First-principles data

DFT-HSE06 run on amorphous Hf0.5Zr0.5O2 on amorphous SiO2, O atom (bonded to 1 Si at 1.60 Å and 1 Hf at 2.00 Å with an angle of 101°; 2.3 Å from the defect's centre; 1.4 Å into the amorphous SiO2 from the interface) at interstitial H (charge -1; 2.5 Å into the amorphous SiO2 from the interface) in a stack (remark: one small model of the interface) finished: q_IAO(O) in the ground state = -0.86 e